DFT results

- hcp Al (P63/mmc): r2SCAN+SOC density of states within about 0.4 eV of the Fermi level 0.403 states/eV per atom
- GdV4Mn3O12 (Im-3, no. 204): PBEsol density of states within about 0.4 eV of the Fermi level 0.777 states/eV per atom, spin polarisation near the Fermi level 2.19 %, largest spin moment on one atom 6.909 μB
- PdAuBi4(010) slab (P21/c, no. 14), 3.4 Å film: HSE06 calculated band gap 0.00 eV
- MgLiCuSiSTe3 (P1, no. 1): HSE06 calculated band gap 2.05 eV
- YCu4Ga8 (C2/m, no. 12): r²SCAN lattice constant a 10.18 Å, lattice constant b 8.690 Å, lattice constant c 5.216 Å
- Sr2H3NO6 (P-62m, no. 189), P_N defect, 25% P: r2SCAN+D3(BJ)-ATM calculated widest gap near the Fermi level 3.299 eV, calculated gap between filled and empty levels 3.299 eV
- SrYPt2P2 (P-3m1, no. 164): r²SCAN lattice constant a 4.116 Å, lattice constant c 8.376 Å
- Au3Cu13 (Amm2, no. 38), Ag_Au defect (next to 2 Au and 10 Cu), 1 in 6: HSE06 density of states within about 0.4 eV of the Fermi level 0.231 states/eV per atom
- CsHSe (P-1, no. 2), H_i^{0} defect, 36-atom cell: r2SCAN0 (remark: doubtful) calculated widest gap near the Fermi level 2.813 eV
- Pt2Al3 (P-3m1), Pb substituting for Al (11-fold site), 1 in 27: r2SCAN+rVV10 density of states within about 0.4 eV of the Fermi level 0.172 states/eV per atom
- geikielite (magnesium titanium trioxide) (R-3, no. 148), Lu_Ti defect, 1 in 8: PBEsol0 calculated widest gap near the Fermi level 4.839 eV, calculated gap between filled and empty levels 0.000 eV, net spin moment of the cell 1 μB, largest spin moment on one atom 0.142 μB; vs experiment: undoped MgTiO3 (geikielite, R-3): band gap = 3.7 eV
- In2Al4P5Sb (Cm, no. 8), P_Al^{0} defect (site 4 of 4), 36-atom cell: HSE06 calculated widest gap near the Fermi level 0.706 eV, calculated gap between filled and empty levels 0.706 eV